DFT results

harmonic transition-state theory on RPBE//rev-vdW-DF2 predicts that SiI3N(CH3)2* → N(CH3)2* + SiI3* on Si-terminated tetragonal WSi2(112) (remark: only an estimate, as no saddle converged; further bonds break past the saddle; the reactant is unbound in this method, so this means little) has a log10 of the forward rate constant in s⁻¹ (200 °C) of 9.6, a log10 of the forward rate constant in s⁻¹ (300 °C) of 10.1 and a log10 of the forward rate constant in s⁻¹ (400 °C) of 10.4. optB88-vdW//rev-vdW-DF2 gives AlFI2* → AlFI* + I* on Al/Co-terminated CoAl(110) (remark: the same calculation in rev-vdW-DF2 missed its lab check) an energy of the transition state relative to the gas-phase reactant of -3.19 eV. DFT-r2SCAN gives an O atom (bonded to 1 Ga and 2 Zn; 2.67 Å from the defect) at interstitial H (charge -1; as a hydroxyl; nearest metals Ga at 2.2 Å, Zn at 2.4 Å, In at 2.7 Å, Ga at 2.8 Å and Zn at 2.9 Å) in low-density amorphous InGaZnO4 (5.53 g/cm³) (remark: such values missed their lab check; a learned potential made the glass; metals trap two of the electrons, and in HSE06 such forms are almost never as stable as charge +1; includes a lasting rearrangement of the glass) a quadrupole coupling C_Q of ¹⁷O of 4.37 MHz and a field-gradient asymmetry η of 0.31. r²SCAN+rVV10 predicts that Na adatom on freestanding 1H-MoS2 (monolayer) with one Mo atom substituted by Re (adsorption geometry, 81-atom sheet under periodic boundary conditions) has a highest filled level relative to the vacuum (on the atom's side) of -3.89 eV and a lowest empty level relative to the vacuum (on the atom's side) of -3.59 eV. DFT-HSE06 gives a Hf atom (bonded to 6 O at 1.93 to 2.31 Å; 7.0 Å into the amorphous HfSiO4 from the interface) in a stack of HfSiO4-on-silicon system with (001) substrate orientation (remark: one small model of the interface) an intrinsic-atomic-orbital (IAO) charge of Hf (ground state) of 1.59 e. r²SCAN+rVV10 gives the reaction O-H* + Ru(acac)3 → O-Ru(acac)2* + Hacac (Ru(acac)3 = tris(acetylacetonato)ruthenium) at a full inhibitor layer of bis(dimethylamino)dimethylsilane (bound by SiMe2(NMe2)2 + H* → SiC4H12N* + C2H7N; 2.1 per nm²) on a-SiO2 (4.1 OH/nm²) (1.45 nm² surface unit cell) (remark: one patch of a glass that a learned potential made; the slab has a lower form) a reacting H-O distance at the transition state (shorter of two) of 1.17 Å, a reacting H-O distance at the transition state (longer of two) of 1.22 Å, a reacting Ru-O distance at the transition state (shortest of 3) of 2.05 Å and a reacting Ru-O distance at the transition state (longest of 3) of 3.31 Å. r²SCAN-D4/SMD//B3LYP-D4 with no outer waters predicts that the formation of [TiCl5(H2O)]⁻ from [TiCl4(H2O)2] and Cl⁻ in water with release of H2O (remark: the same calculation in ωB97M-V/SMD missed its lab check; the method's mean absolute error on like measurements is 8.8 log units) has a log10 of the binding constant at 25 °C of 6.1. DFT-HSE06 predicts that interstitial Ru in monoclinic ZrO2 (space group P21/c) has a distance from the Ru atom to its nearest neighbour, O (charge +5) of 1.88 Å, a distance from the Ru atom to its nearest neighbour, O (charge +4) of 1.89 Å, a distance from the Ru atom to its nearest neighbour, O (charge +3) of 1.97 Å, a distance from the Ru atom to its nearest neighbour, O (charge +2) of 2.03 Å, a distance from the Ru atom to its nearest neighbour, O (charge +1) of 2.06 Å and a distance from the Ru atom to its nearest neighbour, O (charge 0) of 2.07 Å. r²SCAN+rVV10 predicts that the reaction BuPO3H2 → PC4H10O3* + H* (BuPO3H2 = butylphosphonic acid) on AlN(0001) with 0.75 ML NH2 + 0.25 ML NH3 on the surface Al atoms (1.00 nm² surface unit cell) (remark: not checked against measurements; the polar slab has an unscreened field) has a reaction energy (from the separated reactants to the adsorbed products) of -1.56 eV. r²SCAN-D4//ωB97X-D3(BJ) predicts that the gas-phase dissociation GeCl4(NHMe2) → GeCl4 + HNMe2 (remark: not checked against measurements) has a bond dissociation energy at 0 K of 0.35 eV. PBE0-D3(BJ)//ωB97X-D3(BJ) gives the gas-phase dissociative electron attachment e⁻ + Hf(MeCp)(NMe2) → Hf(MeCp)⁻ + NMe2 (remark: not checked against measurements; a ground state's spin is unsure) a thermochemical threshold energy at 0 K of 3.30 eV. DFT-PBEsol predicts that substitutional vanadium in cubic silver (space group No. 225) has a local moment on the solute of 2.6 μB and a change in the total moment from the defect of 3.4 μB.